| Crystal | Symmetry | Case | Theory | Remark | Isotropic ²⁹Si hyperfine parameter A_iso [MHz] | Axial spin-dipolar term b of the ²⁹Si A-tensor (A∥ = a_iso + 2b) [MHz] |
|---|---|---|---|---|---|---|
| 4H-CSi | P63mc | Al_Si–Al_Si complex, 4H polytype, charge 0, spin 1, on the quasi-cubic site of Si and the quasi-cubic site of Si, about Cs symmetry, nucleus: Si with 4 C at 1.84 to 1.89 Å, 1.84 Å from the atom with the most spin | r2SCAN on HSE06 geometries | the ground state is unsure; probably depends on the cell's size; the isotropic part lacks core polarization | 12.0 | -0.64 |